Relaxed structures from a DFT study of a vacancy of Si next to interstitial H in SiC (F-43m)

They can include metastable forms and reference structures, such as a clean host or a free molecule. Learned potentials proposed many of the starting structures, and made any amorphous part.

A periodic cell (C128HSi127, charge -1, net moment 2 μB), relaxed in r2SCAN:
256
Lattice="-8.7133 8.7133 8.7133 8.7133 -8.7133 8.7133 8.7133 8.7133 -8.7133" pbc="T T T"
H 8.189 8.19 -8.189
C 7.557 7.558 -7.558
Si 8.707 6.524 -6.524
Si 6.524 8.708 -6.524
C 7.62 5.433 -5.433
C 5.432 7.621 -5.433
C 9.801 7.62 -5.446
C 7.619 9.801 -5.446
Si 4.354 4.355 -4.355
Si 8.711 4.352 -4.352
Si 6.532 6.532 -4.354
Si 4.352 8.712 -4.352
C 3.268 3.268 -3.268
C 7.625 3.264 -3.263
C 11.98 3.267 -3.267
C 5.444 5.444 -3.264
C 9.803 5.445 -3.267
C 3.263 7.625 -3.263
C 7.623 7.624 -3.268
C 5.444 9.803 -3.267
C 3.267 11.981 -3.267
Si 4.354 2.177 -2.177
Si 8.713 2.176 -2.176
Si 13.076 2.177 -2.177
Si 2.176 4.355 -2.177
Si 6.534 4.355 -2.177
Si 10.892 4.357 -2.178
Si 4.355 6.535 -2.177
Si 8.713 6.535 -2.18
Si 2.176 8.714 -2.176
Si 6.535 8.714 -2.18
Si 4.356 10.893 -2.178
Si 2.177 13.076 -2.177
C 3.272 1.093 -1.093
C 7.623 1.088 -1.088
C 11.982 1.088 -1.088
C 1.093 3.272 -1.093
C 5.447 3.269 -1.09
C 9.803 3.267 -1.088
C 3.268 5.448 -1.09
C 7.625 5.446 -1.089
C 1.088 7.624 -1.088
C 5.446 7.625 -1.089
C 3.266 9.803 -1.088
C 1.088 11.983 -1.088
Si 4.349 0.001 -0.001
Si 8.713 0 0
Si 13.077 0 0.001
Si 2.169 2.17 -0.004
Si 6.532 2.178 0.001
Si 10.894 2.178 0
Si 0.001 4.349 -0.001
Si 4.359 4.36 0
Si 8.713 4.357 0.001
Si 2.177 6.532 0.001
Si 6.537 6.537 0.001
Si 0 8.713 0
Si 4.356 8.714 0.001
Si 2.177 10.895 0
Si -0.001 13.078 0.001
C 3.271 -1.092 1.092
C 7.623 -1.088 1.088
C 11.981 -1.09 1.09
C 5.444 1.089 1.089
C 9.802 1.089 1.089
C 14.159 1.088 1.094
C -1.092 3.272 1.092
C 3.279 3.279 1.084
C 7.623 3.267 1.089
C 11.98 3.268 1.09
C 1.088 5.445 1.089
C 9.802 5.446 1.09
C 5.45 5.45 1.088
C -1.088 7.624 1.088
C 3.266 7.624 1.089
C 7.625 7.626 1.09
C 1.088 9.803 1.089
C 5.446 9.802 1.09
C -1.09 11.982 1.09
C 3.268 11.98 1.09
C 1.087 14.16 1.094
C 1.185 1.185 1.174
Si 4.355 -2.177 2.177
Si 8.712 -2.176 2.176
Si 13.067 -2.181 2.181
Si 2.168 -0.001 2.163
Si 6.532 0.001 2.178
Si 10.893 0 2.178
Si -0.002 2.168 2.163
Si 4.35 2.179 2.177
Si 8.713 2.177 2.177
Si 13.072 2.177 2.177
Si -2.177 4.355 2.177
Si 2.178 4.351 2.177
Si 6.534 4.357 2.178
Si 10.892 4.356 2.179
Si 0 6.532 2.178
Si 4.357 6.535 2.178
Si 8.713 6.536 2.181
Si -2.177 8.713 2.176
Si 2.177 8.713 2.177
Si 6.535 8.714 2.181
Si 0 10.893 2.178
Si 4.356 10.892 2.179
Si -2.182 13.068 2.181
Si 2.177 13.073 2.177
C 3.268 -3.268 3.268
C 7.625 -3.263 3.263
C 11.977 -3.269 3.269
C 5.447 -1.09 3.269
C 9.802 -1.088 3.267
C 3.275 1.085 3.276
C 7.623 1.089 3.267
C 11.98 1.09 3.269
C -3.269 3.269 3.268
C 1.085 3.275 3.276
C 5.446 3.267 3.267
C 9.801 3.265 3.265
C -1.091 5.447 3.269
C 3.267 5.446 3.267
C 7.623 5.445 3.266
C -3.264 7.625 3.263
C 1.088 7.624 3.267
C 5.444 7.623 3.266
C -1.089 9.803 3.267
C 3.264 9.802 3.265
C -3.27 11.978 3.269
C 1.089 11.98 3.269
Si -0.001 0 4.349
Si 4.357 -4.357 4.357
Si 8.713 -4.353 4.354
Si 2.177 -2.177 4.354
Si 6.535 -2.179 4.356
Si 10.89 -2.178 4.358
Si 4.358 0 4.358
Si 8.712 0 4.357
Si -2.177 2.177 4.354
Si 2.177 2.177 4.35
Si 6.534 2.179 4.357
Si 10.891 2.179 4.357
Si -4.357 4.357 4.357
Si 0 4.358 4.358
Si 4.356 4.357 4.356
Si 8.713 4.356 4.355
Si -2.179 6.535 4.356
Si 2.178 6.534 4.357
Si 6.536 6.537 4.358
Si -4.354 8.713 4.354
Si 0 8.713 4.357
Si 4.355 8.713 4.355
Si -2.179 10.89 4.358
Si 2.179 10.892 4.357
C 7.629 -5.434 5.434
C 5.446 -3.267 5.446
C 9.803 -3.265 5.445
C 3.268 -1.09 5.447
C 7.624 -1.089 5.447
C 1.088 1.088 5.444
C 5.448 1.088 5.449
C 9.801 1.09 5.447
C -1.091 3.268 5.447
C 3.267 3.267 5.446
C 7.623 3.267 5.445
C -3.268 5.446 5.446
C 1.088 5.449 5.449
C 5.445 5.445 5.445
C 9.798 5.438 5.438
C -5.435 7.629 5.434
C -1.09 7.625 5.447
C 3.266 7.623 5.445
C 7.621 7.622 5.442
C -3.266 9.803 5.445
C 1.089 9.802 5.447
C 5.437 9.798 5.438
Si 8.717 -6.543 6.544
Si 6.536 -4.362 6.535
Si 4.356 -2.179 6.535
Si 8.712 -2.181 6.536
Si 2.177 0 6.532
Si 6.536 0 6.536
Si -0.001 2.178 6.532
Si 4.356 2.178 6.534
Si 8.713 2.181 6.536
Si -2.18 4.356 6.535
Si 2.178 4.357 6.534
Si 6.536 4.36 6.536
Si -4.363 6.537 6.535
Si -0.001 6.536 6.536
Si 4.359 6.537 6.536
Si 8.712 6.55 6.545
Si -6.544 8.717 6.544
Si -2.182 8.713 6.536
Si 2.181 8.713 6.536
Si 6.55 8.712 6.545
C 7.539 -7.528 7.528
C -7.529 7.54 7.528
C 5.437 -5.438 7.628
C 3.264 -3.265 7.625
C 7.624 -3.269 7.625
C 1.088 -1.088 7.624
C 5.446 -1.09 7.625
C -1.089 1.089 7.624
C 3.266 1.088 7.624
C 7.624 1.09 7.625
C -3.265 3.265 7.625
C 1.088 3.267 7.624
C 5.444 3.267 7.624
C -5.438 5.438 7.628
C -1.09 5.446 7.625
C 3.266 5.445 7.624
C 7.619 5.446 7.626
C -3.269 7.625 7.625
C 1.089 7.625 7.625
C 5.446 7.62 7.626
Si 6.55 -6.545 8.715
Si 4.355 -4.355 8.713
Si 2.177 -2.177 8.714
Si 6.535 -2.181 8.713
Si 0 0 8.714
Si 4.356 0 8.713
Si -2.178 2.177 8.714
Si 2.176 2.176 8.713
Si 6.535 2.18 8.713
Si -4.355 4.356 8.713
Si -0.001 4.357 8.713
Si 4.352 4.352 8.715
Si -2.182 6.536 8.713
Si 2.18 6.535 8.713
Si 6.524 6.524 8.719
Si -6.546 6.55 8.715
C 5.444 -3.266 9.804
C 3.266 -1.088 9.803
C 1.088 1.088 9.803
C 5.446 1.089 9.802
C -1.089 3.267 9.803
C 3.263 3.264 9.802
C -3.266 5.445 9.804
C 1.089 5.446 9.802
C 5.432 5.433 9.806
Si 4.357 -2.178 10.892
Si 2.177 0 10.895
Si -0.001 2.178 10.895
Si 4.355 2.177 10.892
Si -2.179 4.357 10.892
Si 2.176 4.355 10.892
C 3.267 -3.267 11.981
C 1.088 -1.089 11.982
C -1.089 1.089 11.982
C 3.268 1.09 11.979
C -3.268 3.267 11.981
C 1.089 3.269 11.979
Si 2.178 -2.176 13.076
Si 0.001 0.001 13.078
Si -2.177 2.179 13.076
Si 2.176 2.177 13.072
C 1.093 1.093 14.155
